DFT results

r2SCAN gives hexagonal La2Au6Ge3 [P-62m] a mean atoms-in-molecules (AIM) basin volume for La of 22.0 Å³, a mean atoms-in-molecules (AIM) basin volume for Au of 23.6 Å³ and a mean atoms-in-molecules (AIM) basin volume for Ge of 16.8 Å³.
r²SCAN+U+rVV10 gives ScCrO2Br2 [Pmm2] a mean atoms-in-molecules (AIM) basin volume for Sc of 8.9 Å³, a mean atoms-in-molecules (AIM) basin volume for Cr of 8.9 Å³, a mean atoms-in-molecules (AIM) basin volume for O of 13.1 Å³ and a mean atoms-in-molecules (AIM) basin volume for Br of 34.2 Å³.
r²SCAN+rVV10 gives Ba2ScGaS5 [Cmc21] a mean atoms-in-molecules (AIM) basin volume for Ba of 25.5 Å³, a mean atoms-in-molecules (AIM) basin volume for Sc of 10.4 Å³, a mean atoms-in-molecules (AIM) basin volume for Ga of 12.7 Å³ and a mean atoms-in-molecules (AIM) basin volume for S of 29.9 Å³.
r2SCAN gives orthorhombic HfZr2NiCu2Al3 [Amm2] a mean atoms-in-molecules (AIM) basin volume for Hf of 15.1 Å³, a mean atoms-in-molecules (AIM) basin volume for Zr of 14.8 Å³, a mean atoms-in-molecules (AIM) basin volume for Ni of 24.1 Å³, a mean atoms-in-molecules (AIM) basin volume for Cu of 22.1 Å³ and a mean atoms-in-molecules (AIM) basin volume for Al of 10.7 Å³.
r²SCAN+rVV10 gives monoclinic ordered BaTe0.2S0.8 [C2/m] a mean atoms-in-molecules (AIM) basin volume for Ba of 28.2 Å³, a mean atoms-in-molecules (AIM) basin volume for Te of 50.7 Å³ and a mean atoms-in-molecules (AIM) basin volume for S of 38.5 Å³.
r2SCAN gives tetragonal Hf2Ru5GaSi2 [P4/mbm] a mean atoms-in-molecules (AIM) basin volume for Hf of 13.0 Å³, a mean atoms-in-molecules (AIM) basin volume for Ru of 18.2 Å³, a mean atoms-in-molecules (AIM) basin volume for Ga of 12.5 Å³ and a mean atoms-in-molecules (AIM) basin volume for Si of 9.3 Å³.
r2SCAN predicts that rhombohedral Ba4ZrTi3O12 [R-3m] has a mean atoms-in-molecules (AIM) basin volume for Ba of 22.5 Å³, a mean atoms-in-molecules (AIM) basin volume for Zr of 9.9 Å³, a mean atoms-in-molecules (AIM) basin volume for Ti of 6.8 Å³ and a mean atoms-in-molecules (AIM) basin volume for O of 13.5 Å³.
r2SCAN gives hexagonal La3Mg3TlIn2 [P-62m] a mean atoms-in-molecules (AIM) basin volume for La of 26.9 Å³, a mean atoms-in-molecules (AIM) basin volume for Mg of 10.9 Å³, a mean atoms-in-molecules (AIM) basin volume for Tl of 53.1 Å³ and a mean atoms-in-molecules (AIM) basin volume for In of 45.9 Å³.
r2SCAN predicts that monoclinic BaPd2P3 [P21/c] has a mean atoms-in-molecules (AIM) basin volume for Ba of 28.6 Å³, a mean atoms-in-molecules (AIM) basin volume for Pd of 22.6 Å³ and a mean atoms-in-molecules (AIM) basin volume for P of 20.7 Å³.
r2SCAN predicts that orthorhombic ScFe6Ge6 [Cmcm] has a mean atoms-in-molecules (AIM) basin volume for Sc of 10.9 Å³, a mean atoms-in-molecules (AIM) basin volume for Fe of 11.6 Å³ and a mean atoms-in-molecules (AIM) basin volume for Ge of 16.6 Å³.
r2SCAN gives monoclinic Sr2Au7In2 [C2/m] a mean atoms-in-molecules (AIM) basin volume for Sr of 18.7 Å³, a mean atoms-in-molecules (AIM) basin volume for Au of 24.4 Å³ and a mean atoms-in-molecules (AIM) basin volume for In of 21.8 Å³.
r2SCAN gives tetragonal Sr2Pd4Sb3As [P-4m2] a mean atoms-in-molecules (AIM) basin volume for Sr of 19.3 Å³, a mean atoms-in-molecules (AIM) basin volume for Pd of 22.0 Å³, a mean atoms-in-molecules (AIM) basin volume for Sb of 25.9 Å³ and a mean atoms-in-molecules (AIM) basin volume for As of 22.5 Å³.
r2SCAN predicts that clathrate-I Ba4Au3Si20 has a mean atoms-in-molecules (AIM) basin volume for Ba of 25.8 Å³, a mean atoms-in-molecules (AIM) basin volume for Au of 27.3 Å³ and a mean atoms-in-molecules (AIM) basin volume for Si of 19.3 Å³.
r²SCAN+rVV10 gives monoclinic CaUBr6 [C2/c] a mean atoms-in-molecules (AIM) basin volume for Ca of 13.6 Å³, a mean atoms-in-molecules (AIM) basin volume for U of 20.0 Å³ and a mean atoms-in-molecules (AIM) basin volume for Br of 40.7 Å³.
r2SCAN predicts that TiTa4W5 [P4/mmm] has a mean atoms-in-molecules (AIM) basin volume for Ti of 10.0 Å³, a mean atoms-in-molecules (AIM) basin volume for Ta of 14.7 Å³ and a mean atoms-in-molecules (AIM) basin volume for W of 19.5 Å³.
r²SCAN+rVV10 predicts that tetragonal RbSn2Cl5 [I4/mcm] has a mean atoms-in-molecules (AIM) basin volume for Rb of 26.5 Å³, a mean atoms-in-molecules (AIM) basin volume for Sn of 21.9 Å³ and a mean atoms-in-molecules (AIM) basin volume for Cl of 30.8 Å³.